When tetragonal Nb-In compound NbIn₂ (#123) is calculated with r2SCAN, the average interband dielectric loss factor ε″ over the 800–2500 nm band is 26.
We ran r2SCAN on tetragonal Zr-Ru compound Zr₅Ru₃ (#123) and found that its average interband dielectric loss factor ε″ over the 800–2500 nm band is 39.
When tetragonal Y₅Bi₄Se (yttrium bismuth selenide) (#87) is calculated with r²SCAN+rVV10, the average interband dielectric loss factor ε″ over the 800–2500 nm band is 4.1.
We ran r2SCAN on LaMgSi (C2/m) and found that its average interband dielectric loss factor ε″ over the 800–2500 nm band is 27.